Q: What does r²SCAN+U give for jimboite (manganese orthoborate) (remark: the magnetic order is undecided)?
A: The largest atomic moment is 4.25 μB, the magnetisation is 0.00 T and the lead of parallel spins over the best other order is -20 meV per magnetic atom.

Task: estimate the r2SCAN result for TaTcFeRu (F-43m).
Answer: largest atomic moment 3.30 μB, magnetisation 0.82 T, size of the spin polarisation at Fermi level 84 % and lead of parallel spins over the best other order 7.5 meV per magnetic atom

Q: What does r2SCAN give for trigonal LiTbMnN2 (P3m1, trigonal) (remark: 4f moments left out)?
A: The largest atomic moment is 3.70 μB, the magnetisation is 0.00 T and the lead of parallel spins over the best other order is -271 meV per magnetic atom.

Task: estimate the r²SCAN+rVV10 result for tetragonal AlCrTe2 (I-42d, tetragonal).
Answer: largest atomic moment 3.98 μB, magnetisation 0.00 T and lead of parallel spins over the best other order -81 meV per magnetic atom

Task: estimate the r2SCAN result for PaB6 (Pm-3m).
Answer: largest atomic moment 0.77 μB, magnetisation 0.00 T, size of the spin polarisation at Fermi level 0.0 % and lead of parallel spins over the best other order -31 meV per magnetic atom

Q: What does r2SCAN give for trigonal Mg3Ti5C2O4 (P3m1, trigonal) (remark: the magnetic order is undecided)?
A: The largest atomic moment is 0.16 μB, the magnetisation is 0.03 T, the size of the spin polarisation at Fermi level is 60 % and the lead of parallel spins over the best other order is 0.0 meV per magnetic atom.

Q: What does r2SCAN give for B1 manganese(II) oxide?
A: The largest atomic moment is 4.17 μB, the magnetisation is 0.00 T and the lead of parallel spins over the best other order is -116 meV per magnetic atom.
Experimentally, MnO (Fm-3m) has an ordered moment of 4.7 μB (rock-salt, for Mn).

Q: What does r²SCAN+rVV10 give for CrSeI (P42/mmc)?
A: The largest atomic moment is 2.97 μB, the magnetisation is 0.45 T and the lead of parallel spins over the best other order is 8.7 meV per magnetic atom.

Q: What does r2SCAN give for rhombohedral CaY2Ge (R-3m, rhombohedral)?
A: The largest atomic moment is 0.10 μB, the magnetisation is 0.05 T, the size of the spin polarisation at Fermi level is 25 % and the lead of parallel spins over the best other order is 26 meV per magnetic atom.

Task: estimate the HSE06 result for rock-salt cobalt(II) oxide (Fm-3m, cubic).
Answer: largest atomic moment 2.61 μB, magnetisation 0.00 T and lead of parallel spins over the best other order -67 meV per magnetic atom
In the lab, it shows an ordered moment of 3.8 μB (rock salt, for Co).

Task: estimate the r²SCAN+rVV10 result for hexagonal KZrSe2 (P63/mmc, hexagonal) (remark: the magnetic order is undecided).
Answer: largest atomic moment 0.48 μB, magnetisation 0.05 T, size of the spin polarisation at Fermi level 28 % and lead of parallel spins over the best other order 0.0 meV per magnetic atom

Task: estimate the r2SCAN result for 2Ha-tantalum diselenide.
Answer: largest atomic moment 0.41 μB, magnetisation 0.00 T and lead of parallel spins over the best other order -26 meV per magnetic atom

Q: What does r2SCAN give for Zr3Fe8In (P-4m2)?
A: The largest atomic moment is 2.54 μB, the magnetisation is 1.00 T, the size of the spin polarisation at Fermi level is 7 % and the lead of parallel spins over the best other order is 80 meV per magnetic atom.

Q: What does r2SCAN give for MoMnRuRh (P4mm)?
A: The largest atomic moment is 3.71 μB, the magnetisation is 0.00 T, the size of the spin polarisation at Fermi level is 0.0 % and the lead of parallel spins over the best other order is -126 meV per magnetic atom.

Task: estimate the r2SCAN result for cubic LiTcO3 (Pm-3m, cubic).
Answer: largest atomic moment 0.68 μB, magnetisation 0.00 T, size of the spin polarisation at Fermi level 0.0 % and lead of parallel spins over the best other order -30 meV per magnetic atom

Task: estimate the r²SCAN+U+rVV10 result for rhombohedral HgMnCl4 (R-3m, rhombohedral) (remark: the magnetic order is undecided).
Answer: largest atomic moment 4.53 μB, magnetisation 0.40 T and lead of parallel spins over the best other order 0.0 meV per magnetic atom

Task: estimate the r²SCAN+rVV10 result for trigonal Cd3MnS4 (P3m1, trigonal).
Answer: largest atomic moment 4.21 μB, magnetisation 0.00 T and lead of parallel spins over the best other order -74 meV per magnetic atom

Q: What does r2SCAN give for L21 Co2MnSn?
A: The largest atomic moment is 3.40 μB, the magnetisation is 1.15 T, the size of the spin polarisation at Fermi level is 29 % and the lead of parallel spins over the best other order is 103 meV per magnetic atom.
Measurements on it find an ordered moment of 3.6 μB (L2_1, for Mn). Measurements on Co2MnSn (Fm-3m) find a saturation magnetisation of 0.993 T (298 K, effective magnetisation, includes small anisotropy contribution; 100 nm film, ferromagnetic resonance).

Q: What does r2SCAN give for tetragonal TlFeOF2 (P4/mmm, tetragonal)?
A: The largest atomic moment is 3.71 μB, the magnetisation is 0.00 T and the lead of parallel spins over the best other order is -247 meV per magnetic atom.

Task: estimate the PBEsol result for tetragonal NiRhH2 (I41/amd, tetragonal) (remark: the magnetic order is undecided).
Answer: largest atomic moment 0.28 μB, magnetisation 0.24 T, size of the spin polarisation at Fermi level 41 % and lead of parallel spins over the best other order 4 meV per magnetic atom

Q: What does r2SCAN give for Mn2Pd4InSn (R-3m)?
A: The largest atomic moment is 4.21 μB, the magnetisation is 0.79 T, the size of the spin polarisation at Fermi level is 7 % and the lead of parallel spins over the best other order is 14 meV per magnetic atom.

Task: estimate the r2SCAN result for ZrFeAl5 (P4/mmm).
Answer: largest atomic moment 1.29 μB, magnetisation 0.00 T, size of the spin polarisation at Fermi level 0.0 % and lead of parallel spins over the best other order -43 meV per magnetic atom

Q: What does r2SCAN give for NiCr2Se2S2 (C2/m)?
A: The largest atomic moment is 2.65 μB, the magnetisation is 0.00 T and the lead of parallel spins over the best other order is -51 meV per magnetic atom.

Q: What does r²SCAN+rVV10 give for Cs2SeI4 (I4/mmm) (remark: the magnetic order is undecided)?
A: The largest atomic moment is 0.43 μB, the magnetisation is 0.00 T, the size of the spin polarisation at Fermi level is 0.0 % and the lead of parallel spins over the best other order is -3 meV per magnetic atom.